Simulation summary

Compound	Case	Theory	Remark	log10[r(nitrided Si)/r(SiO2)] at 150 °C	log10[r(nitrided Si)/r(SiO2)] at 250 °C	log10[r(nitrided Si)/r(SiO2)] at 350 °C
Si(100)-(2×1), with one NH2 and one H on each dimer, and every NH2 on the same side of the row versus amorphous SiO2 with 4.1 OH per nm²	initial uptake of Mo(CO)6 with no inhibitor, precursor partial pressure 10 Pa	transition-state theory on HSE06-D3(BJ)//r²SCAN+rVV10 (no better than guessing on published processes)	r2SCAN+rVV10 missed its lab check on sticking probabilities; first steps on ideal surfaces, not a film's selectivity; one patch of a glass that a learned potential made; the slab has a lower form; this approach missed its lab check on selectivity	-6.3	-5.0	-4.2